Computed values

When rhombohedral Sr3CaMnO6 (No. 167) is calculated with r2SCAN+U, the rms displacement along one axis at 298 K (Sr) is 0.074 Å, the rms displacement along one axis at 298 K (Ca) is 0.071 Å, the rms displacement along one axis at 298 K (Mn) is 0.058 Å and the rms displacement along one axis at 298 K (O) is 0.078 Å.

We ran r²SCAN on rhombohedral Ti2FeNiSb2 (No. 160) and found that its rms displacement along one axis at 298 K (Ti) is 0.067 Å, its rms displacement along one axis at 298 K (Fe) is 0.060 Å, its rms displacement along one axis at 298 K (Ni) is 0.067 Å and its rms displacement along one axis at 298 K (Sb) is 0.062 Å.

When rhombohedral LiNbF6 (No. 148) is calculated with r²SCAN, the rms displacement along one axis at 298 K (Li) is 0.142 Å, the rms displacement along one axis at 298 K (Nb) is 0.106 Å and the rms displacement along one axis at 298 K (F) is 0.148 Å.

We ran r²SCAN on rhombohedral GdScO3 (No. 148) and found that its rms displacement along one axis at 298 K (Gd) is 0.072 Å, its rms displacement along one axis at 298 K (Sc) is 0.067 Å and its rms displacement along one axis at 298 K (O) is 0.081 Å.

When C2H10Li2N2O8S2 (C2/c) is calculated with r2SCAN+rVV10, the rms displacement along one axis at 298 K (Li) is 0.125 Å, the rms displacement along one axis at 298 K (C) is 0.130 Å, the rms displacement along one axis at 298 K (O) is 0.129 Å, the rms displacement along one axis at 298 K (N) is 0.123 Å, the rms displacement along one axis at 298 K (H) is 0.188 Å and the rms displacement along one axis at 298 K (S) is 0.100 Å.

We ran r²SCAN on AgCrSe2 (R3m) and found that its rms displacement along one axis at 298 K (Ag) is 0.296 Å, its rms displacement along one axis at 298 K (Cr) is 0.090 Å and its rms displacement along one axis at 298 K (Se) is 0.096 Å.

We ran r²SCAN on hexagonal Ba3Pt2ZrO9 (No. 194) and found that its rms displacement along one axis at 298 K (Ba) is 0.092 Å, its rms displacement along one axis at 298 K (Pt) is 0.057 Å, its rms displacement along one axis at 298 K (Zr) is 0.061 Å and its rms displacement along one axis at 298 K (O) is 0.094 Å.

When CuGa3P2Se2 (P-4m2) is calculated with r²SCAN, the rms displacement along one axis at 298 K (Cu) is 0.124 Å, the rms displacement along one axis at 298 K (Ga) is 0.088 Å, the rms displacement along one axis at 298 K (P) is 0.081 Å and the rms displacement along one axis at 298 K (Se) is 0.090 Å.

When Pb2(SeO4)F2 (C2/c) is calculated with r²SCAN, the rms displacement along one axis at 298 K (Pb) is 0.123 Å, the rms displacement along one axis at 298 K (Se) is 0.100 Å, the rms displacement along one axis at 298 K (O) is 0.136 Å and the rms displacement along one axis at 298 K (F) is 0.145 Å.

When hexagonal BaCuAs (No. 194) is calculated with r2SCAN+rVV10, the rms displacement along one axis at 298 K (Ba) is 0.095 Å, the rms displacement along one axis at 298 K (Cu) is 0.101 Å and the rms displacement along one axis at 298 K (As) is 0.089 Å.

We ran r²SCAN on CaIr2O6 (Pnma) and found that its rms displacement along one axis at 298 K (Ca) is 0.075 Å, its rms displacement along one axis at 298 K (Ir) is 0.052 Å and its rms displacement along one axis at 298 K (O) is 0.075 Å.

We ran r²SCAN on Pd7Se2 (P21/c) and found that its rms displacement along one axis at 298 K (Pd) is 0.103 Å and its rms displacement along one axis at 298 K (Se) is 0.101 Å.

When anti-Ruddlesden–Popper Ca4As2O is calculated with r²SCAN, the rms displacement along one axis at 298 K (Ca) is 0.104 Å, the rms displacement along one axis at 298 K (As) is 0.091 Å and the rms displacement along one axis at 298 K (O) is 0.119 Å.

When monoclinic SrCa4S5 (No. 12) is calculated with r²SCAN, the rms displacement along one axis at 298 K (Sr) is 0.085 Å, the rms displacement along one axis at 298 K (Ca) is 0.090 Å and the rms displacement along one axis at 298 K (S) is 0.087 Å.

When Mg2FeAsO6 (R3) is calculated with r2SCAN+U, the rms displacement along one axis at 298 K (Mg) is 0.068 Å, the rms displacement along one axis at 298 K (Fe) is 0.062 Å, the rms displacement along one axis at 298 K (As) is 0.051 Å and the rms displacement along one axis at 298 K (O) is 0.067 Å.

We ran r2SCAN+rVV10 on orthorhombic Cs2Pd3Se4 (No. 69) and found that its rms displacement along one axis at 298 K (Cs) is 0.156 Å, its rms displacement along one axis at 298 K (Pd) is 0.130 Å and its rms displacement along one axis at 298 K (Se) is 0.137 Å.

When monoclinic SrBiCuOSe2 (No. 11) is calculated with r²SCAN, the rms displacement along one axis at 298 K (Sr) is 0.102 Å, the rms displacement along one axis at 298 K (Bi) is 0.105 Å, the rms displacement along one axis at 298 K (Cu) is 0.144 Å, the rms displacement along one axis at 298 K (O) is 0.101 Å and the rms displacement along one axis at 298 K (Se) is 0.106 Å.

We ran r²SCAN on hexagonal NdZn5 (No. 191) and found that its rms displacement along one axis at 298 K (Nd) is 0.091 Å and its rms displacement along one axis at 298 K (Zn) is 0.099 Å.

When triclinic CuMg2(PO4)2 (No. 2) is calculated with r²SCAN, the rms displacement along one axis at 298 K (Cu) is 0.080 Å, the rms displacement along one axis at 298 K (Mg) is 0.081 Å, the rms displacement along one axis at 298 K (P) is 0.067 Å and the rms displacement along one axis at 298 K (O) is 0.085 Å.

When Sr2InReO6 (P21/c) is calculated with r²SCAN, the rms displacement along one axis at 298 K (Sr) is 0.086 Å, the rms displacement along one axis at 298 K (In) is 0.060 Å, the rms displacement along one axis at 298 K (Re) is 0.053 Å and the rms displacement along one axis at 298 K (O) is 0.092 Å.

When monoclinic Na5TaO5 (No. 15) is calculated with r²SCAN, the rms displacement along one axis at 298 K (Na) is 0.110 Å, the rms displacement along one axis at 298 K (Ta) is 0.072 Å and the rms displacement along one axis at 298 K (O) is 0.100 Å.

When 1T-PtSe2 is calculated with r2SCAN+rVV10, the rms displacement along one axis at 298 K (Pt) is 0.080 Å and the rms displacement along one axis at 298 K (Se) is 0.088 Å.

We ran r²SCAN on In3AlO6 (R-3) and found that its rms displacement along one axis at 298 K (In) is 0.061 Å, its rms displacement along one axis at 298 K (Al) is 0.063 Å and its rms displacement along one axis at 298 K (O) is 0.071 Å.

When orthorhombic Rb2PdP2 (No. 63) is calculated with r2SCAN+rVV10, the rms displacement along one axis at 298 K (Rb) is 0.156 Å, the rms displacement along one axis at 298 K (Pd) is 0.122 Å and the rms displacement along one axis at 298 K (P) is 0.132 Å.

When hexagonal SrGaPO (No. 186) is calculated with r²SCAN, the rms displacement along one axis at 298 K (Sr) is 0.093 Å, the rms displacement along one axis at 298 K (Ga) is 0.085 Å, the rms displacement along one axis at 298 K (P) is 0.083 Å and the rms displacement along one axis at 298 K (O) is 0.093 Å.

When TaW (Imma) is calculated with r²SCAN, the rms displacement along one axis at 298 K (Ta) is 0.054 Å and the rms displacement along one axis at 298 K (W) is 0.052 Å.

When β-OsP4 is calculated with r²SCAN, the rms displacement along one axis at 298 K (Os) is 0.047 Å and the rms displacement along one axis at 298 K (P) is 0.058 Å.

We ran r2SCAN+U on cubic Ba2FeSbO6 (No. 225) and found that its rms displacement along one axis at 298 K (Ba) is 0.070 Å, its rms displacement along one axis at 298 K (Fe) is 0.066 Å, its rms displacement along one axis at 298 K (Sb) is 0.050 Å and its rms displacement along one axis at 298 K (O) is 0.080 Å.

When monoclinic SnIrS (No. 14) is calculated with r²SCAN, the rms displacement along one axis at 298 K (Sn) is 0.068 Å, the rms displacement along one axis at 298 K (Ir) is 0.061 Å and the rms displacement along one axis at 298 K (S) is 0.069 Å.

We ran r²SCAN on ZnGeF6 (P-31c) and found that its rms displacement along one axis at 298 K (Zn) is 0.088 Å, its rms displacement along one axis at 298 K (Ge) is 0.076 Å and its rms displacement along one axis at 298 K (F) is 0.103 Å.

We ran r2SCAN+rVV10 on Ag2MgSnTe4 (I-4) and found that its rms displacement along one axis at 298 K (Ag) is 0.193 Å, its rms displacement along one axis at 298 K (Mg) is 0.156 Å, its rms displacement along one axis at 298 K (Sn) is 0.129 Å and its rms displacement along one axis at 298 K (Te) is 0.145 Å.

We ran r2SCAN+rVV10 on Na3SmBr6 (R-3) and found that its rms displacement along one axis at 298 K (Na) is 0.181 Å, its rms displacement along one axis at 298 K (Sm) is 0.137 Å and its rms displacement along one axis at 298 K (Br) is 0.171 Å.